amorphous InGaZnO$_4$ (a-InGaZnO$_4$), O atom (neighbours Ga at 1.90 Å (which has 4 O), In at 2.12 Å (5 O), In at 2.30 Å (5 O), In at 2.59 Å (6 O); 3.93 Å from the defect) at an O vacancy (charge +2; the missing O was bonded to 1 In, 1 Ga and 1 Zn; nearest metals In at 2.2 Å, Ga at 2.4 Å, Zn at 2.7 Å, Zn at 2.8 Å and In at 3.2 Å); r²SCAN ΔSCF (remark: not checked against measurements; a learned potential made the glass; without the cell's charged background, about 0.2 eV higher per unit of positive charge); core-electron binding energy shift ΔCEBE of O 1s from the O mean in the defect-free film: 0.44 eV